DFT results

compound & symmetry & system & method & result \\
\hline
BC8 silicon & - & at 3 GPa & GGA-PBEsol & frequency of the lowest Γ-point optical mode (negative values denote imaginary frequencies) 136.5 cm-1 \\
HfO₆Pb₂Ti & P4mm & - & GGA-PBE & frequency of the lowest Γ-point optical mode (negative values denote imaginary frequencies) 42.49 cm-1; relative permittivity εr (electronic contribution, averaged over directions) 6.265; polarization-averaged long-wavelength refractive index 2.503; signed birefringence (nε − nω) -0.090 \\
In₄S₃Se & P3m1 & - & PET-MAD-S 1.6+D3(BJ) (machine-learned potential) & frequency of the lowest Γ-point optical mode (negative values denote imaginary frequencies) 21.32 cm-1 \\
AlNb & P-6m2 & - & PET-OMat-S (machine-learned potential) & frequency of the lowest Γ-point optical mode (negative values denote imaginary frequencies) 203.2 cm-1 \\